DFT results

| Compound | Symmetry | Functional | Result |
|---|---|---|---|
| BaMg2Ge2 (barium magnesium germanide) | I4/mmm | HSE06 | calculated energy band gap 0.00 eV |
| Mg3Sc12Zr | P4/mmm | optB88-vdW | average DOS within approximately ±0.4 eV of the Fermi level 1.643 states/eV per atom |
| intermetallic SrCu3 | R-3m | vdW-DF-cx | V/N 19.5 Å3/atom |
| intermetallic La2YSc | R3m | r²SCAN | V/N 32.8 Å3/atom |